First-principles data

At the DFT (PBEsol) level, NaSrTeI (R3m) (with the lattice vectors of NaCaTeI) (remark: without LO-TO splitting) shows a highest phonon wavenumber at q = 0 (without LO–TO splitting) of 170 cm-1.

At the rev-vdW-DF2 level, TaNSe (R-3m) shows a formation energy per atom of -1.04 eV atom⁻¹.

According to r2SCAN meta-GGA, Ce2N2Se (P-3m1) (-3% equibiaxial strain in (0001)) has an energy difference ΔE with respect to the unstrained lattice of 25.43 meV per atom and a mean in-plane stress (negative in compression) of -7.735 GPa.

According to PBE0, Pt2P3N (P21) has a calculated minimum direct energy gap of 2.040 eV.

According to SG4, Sn5Ge4Si (Imm2) (pressure: 4 GPa) has a D(E) averaged from about 0.2 eV below to about 0.2 eV above E_F of 0.085 states/eV per atom.

At the DFT (PBEsol) level, LaRuSi3 (I4mm) shows a volume per atom of 17.7 Å3/atom.

According to optB86b-vdW, HfTiB4 (Immm) has a D(E) averaged from about 0.2 eV below to about 0.2 eV above E_F of 0.131 states/eV per atom.

According to DD-r2SCANH, RbLiBr2 (Immm) (+1.5% uniaxial strain along [100], other dimensions held) has a calculated band gap E_g of 7.26 eV.

According to MACE-MPA-0 (machine-learned potential), Ba2RuAgC (P4/mmm) has a c44 of 9.27 GPa, a Poisson's ratio (Voigt–Reuss–Hill average) of 0.300, a speed of sound (longitudinal, polycrystalline) of 3.477 km s⁻¹, a polycrystalline shear wave velocity of 1.858 km s⁻¹ and an elastic Debye temperature θ_D of 205.0 K.

According to MACE-MPA-0 (machine-learned potential), Al3P2As (Cm) has a lowest Γ-point phonon frequency excluding acoustic modes (imaginary reported as negative) of 81.74 cm-1.

At the HISS level, RuTiCN (Amm2) shows a calculated band gap E_g of 0.00 eV.

According to DFT (PBEsol), ZnInAlSeS3 (P1) has an ε_s of 9.4.